Simulation summary

clean Ru(0001) surface, reaction HfCp(OMe)3 → C8H13HfO3* + H* (by C-H scission; HfCp(OMe)3 = (cyclopentadienyl)trimethoxohafnium) at a full inhibitor layer of (dimethylamino)trimethylsilane (bound by SiMe3(NMe2) → SiC5H14N* + ½ H2; 1.9 per nm²), less one molecule per cell,, surface cell area 1.57 nm² by r²SCAN+rVV10 (remark: an unconfirmed saddle) -> reacting C-H distance at the transition state 1.49 Å, reacting H-Ru distance at the transition state 1.65 Å, reacting C-Ru distance at the transition state 2.14 Å